Calculated properties

monoclinic Rb3KCa2Pb2 (Pm), biaxial ε∥ = +0.5%, (100) plane by GGA-PBEsol → calculated band gap 0.00 eV
tetragonal MnFe5Ga4 (P4/mmm), strained +2.25% in shear between [100] and [001] by OFR2 → density of states within about 0.2 eV of the Fermi level 1.076 states/eV per atom, spin polarisation near the Fermi level -33.06 %, largest spin moment on one atom 2.352 μB